* amorphous In-Ga-Zn oxide (In:Ga:Zn = 2:1:2), O atom (neighbours Ga at 1.84 Å (which has 4 O), Zn at 2.09 Å (4 O), In at 2.23 Å (6 O), In at 2.30 Å (6 O)), defect-free, quenched sample 4: HSE06 ΔSCF on r²SCAN geometries (remark: not checked against measurements; a learned potential made the glass) O 1s core-level shift (CLS) from the mean O binding energy in the pristine film 0.11 eV